Computed values

PET-MAD-S 1.6 (machine-learned potential) gives orthorhombic TaW2MoN4 (Amm2) a B0 of 295 GPa.

GGA-PBEsol predicts that trigonal CsNaHgF6 (P312) (remark: doubtful: the cell is unstable against strain in DFT) has a B0 of 20 GPa.

GGA-PBEsol gives monoclinic CdZn3Se3Te (Cm) a B0 of 55 GPa.

HSE gives cubic Rb2NaMgF6 (Fm-3m) a B0 of 39 GPa.

HSE predicts that orthorhombic NbW3Si8 (Pmmm) has a B0 of 227 GPa.

PET-OMAD-S (machine-learned potential) predicts that chalcopyrite BeSiAs2 (I-42d) has a B0 of 76 GPa.

GGA-PBEsol gives monoclinic GaAlB2N4 (Cm) a B0 of 260 GPa.

PET-MAD-S 1.6 (machine-learned potential) gives Mg2Cd2ZnS5 (Imm2) a B0 of 62 GPa.

PET-OMAD-S (machine-learned potential) gives orthorhombic Hg2ZnTe3 (Imm2) a B0 of 43 GPa.

In experiments on CuAlS2 (chalcopyrite, I-42d), the bulk modulus is 99 GPa. r²SCAN gives CuAu-ordered copper aluminum sulfide a B0 of 91 GPa.

GGA-PBEsol predicts that hexagonal RbCaCO3F (P-6m2) has a B0 of 56 GPa.

GGA-PBEsol gives NbPdGa (P63/mmc) a B0 of 185 GPa.

GGA-PBEsol gives triclinic Mg2Zn3CdSe6 (P1) a B0 of 56 GPa.

GGA-PBEsol predicts that TaV5W2 (I4/mmm) has a B0 of 228 GPa.

PET-OMAD-S (machine-learned potential) predicts that orthorhombic SrZnInGa2 (Imm2) has a B0 of 50 GPa.

HSE gives Mn2AlPb (I4mm) a B0 of 122 GPa.